Calculated properties

According to RPBE + a wind-force scattering model, the exchange of a host Al atom with a neighboring Al vacancy in cubic platinum dialuminide [Fm-3m] (jump vector (0, 0, 0.5) in fractional coordinates, jump length 2.95 Å) (remark: the same calculation in r2SCAN missed its lab check; its sign is often wrong in transition metals) has a K (= Z*w·ρ, j ∥ jump direction, negative along the electron flow) of -40 μΩ-cm.